First-principles data

Compound & System & Theory & Remark & Metastable ε(2-/3-) − E_v [eV] & Metastable E_c − ε(2-/3-) [eV] \\
\hline
baddeleyite-type HfO₂ & pair made of a Si substitutional on Hf and an Al substitutional on Hf & DFT-HSE06 & some electrons of Al_Hf–Si_Hf(-3) may be the host's own & 5.07 & 0.62 \\